Computed values

With PBEsol, we obtain for Au₃Al₂GaS₆ (#8) (remark: doubtful) a N(E) within ~0.4 eV of E_F of 0.290 states/eV per atom.

Calculations on Pt (Fm-3m) with PBEsol yield a N(E) within ~0.2 eV of E_F of 1.798 states/eV per atom, an average v_F of 4.246 10⁵ m/s, a modulus of rigidity (Hill average) of 65.53 GPa, an E_VRH of 182.6 GPa and a C44 of 78.75 GPa. Measurements on it find a shear modulus of 61 GPa (polycrystal, 291 K, pure, cast), a Young's modulus of 168 GPa (293 K) and a C44 of 76 GPa (fcc).

With PBEsol, we obtain for alpha-Ta a compression modulus of 211 GPa. Measurements on it find a bulk modulus of 194 GPa (isothermal, pressure derivative fixed from ultrasonics, diamond anvil cell XRD).

Calculations on TiTaMoSi₆ (#3) with SevenNet-l3i5 (machine-learned potential) yield a modulus of rigidity (Hill average) of 64.18 GPa, an E_VRH of 171.7 GPa, a Poisson's ratio (Voigt–Reuss–Hill average) of 0.337, a v_L (polycrystal) of 6.372 km s⁻¹, a transverse sound velocity v_t of the polycrystalline aggregate of 3.158 km s⁻¹ and a θ_D from elastic constants of 436.4 K.

With WC, we obtain for VTaNb₂N₄ (#187) (P6̄m2 atomic arrangement with 9% mixed pairs) a N(E) within ~0.4 eV of E_F of 0.173 states/eV per atom.

With PBE, we obtain for Ga4PAsSb2 (P1) a longest Ga–neighbour distance in the first coordination sphere of 2.699 Å.

With PBEsol, we obtain for K₂CuSb (#63) a computed VBM–CBM gap of 1.05 eV.

With PET-OMat-S (machine-learned potential), we obtain for Co₄PtNi₂Al (#166) a formation enthalpy of -0.05 eV/atom.

With LAK, we obtain for Na₂CuCl₃ (#164) (external pressure of 6 GPa) a computed direct gap E_g,dir of 3.067 eV.

With r²SCAN, we obtain for SnSi₂ (#164) an a of 4.054 Å, a unit-cell edge length c of 10.25 Å, a mass per unit volume of 3.981 g/cm3, a mean nearest-neighbour distance of 2.461 Å and a shortest Sn nearest-neighbor distance of 2.586 Å.

Calculations on HfWO₅ (#107) with PBEsol (remark: without LO-TO splitting) yield a highest optical phonon frequency at Γ of 1032 cm-1.

Calculations on Pd3Fe (C2/m) with WC yield a total magnetic moment per atom of 1.01 Bohr magnetons per atom. In experiments on Pd3Fe (Cu3Au type, Pm-3m), the saturation moment per atom is 1.1 μB (atomically ordered, low temperature).

Calculations on ordered K₀.₄Na₀.₆I (#139) with r²SCAN (remark: without LO-TO splitting) yield a highest optical phonon frequency at Γ of 164 cm-1.

With PET-MAD-S 1.6 (machine-learned potential), we obtain for CuIn₂AsS₂ (#119) a formation enthalpy of -0.54 eV/atom.

With PBE, we obtain for Hg₃Sn (#12) (remark: doubtful) a N(E_F) of 0.290 states/eV per atom.

Calculations on Mn₆PtAl₂ (#189) (external pressure of 10 GPa) with PBEsol (remark: doubtful) yield an a of 6.826 Å, a unit-cell edge length c of 2.521 Å, a mass per unit volume of 9.449 g/cm3, a mean nearest-neighbour distance of 2.391 Å, a minimum first-shell distance around Pt of 2.432 Å and a longest Pt–neighbour distance in the first coordination sphere of 2.521 Å.

With vdW-DF, we obtain for h-BN (+1.5% isotropic strain within the (0001) plane) a computed VBM–CBM gap of 3.48 eV. Experimentally, unstrained BN (hexagonal, P63/mmc) has a band gap of 6.4 eV (approximate).

With MACE-MPA-0 (machine-learned potential), we obtain for RuCoNiGe₆ (#156) a modulus of rigidity (Hill average) of 30.90 GPa, an E_VRH of 85.44 GPa, a C11 of 155.3 GPa, a C12 of 98.43 GPa, a C13 of 103.7 GPa and a C33 of 172.0 GPa.

With HSE06@PBE, we obtain for a nanosheet of SnPtS₄ (+2.4% in-plane biaxial strain) a computed direct gap E_g,dir of 2.602 eV.

Calculations on Ti₂TaWN₄ (#156) (+3% isotropic strain within the (0001) plane) with PBE yield a N(E) within ~0.2 eV of E_F of 0.435 states/eV per atom.

With LDA, we obtain for ordered Sn₀.₅Ge₀.₁Si₀.₄ (#44) a transverse sound velocity v_t of the polycrystalline aggregate of 2.827 km s⁻¹ and a θ_D from elastic constants of 313.0 K.

Calculations on Li₂Au₃F₆ (#12) with PBEsol (remark: doubtful: it relaxed to a cell whose proportions differ from the given one's by over 8%) yield a mean atomic volume of 12.7 Å³ per atom.

Calculations on Zn3SSeTe (P3m1) with GW (G0W0@PBE) yield a computed VBM–CBM gap of 1.24 eV.

With r²SCAN, we obtain for ordered In₀.₅Ga₀.₅N (#156) (+3% isotropic strain within the (112̄0) plane) a mean atomic volume of 14.0 Å³ per atom.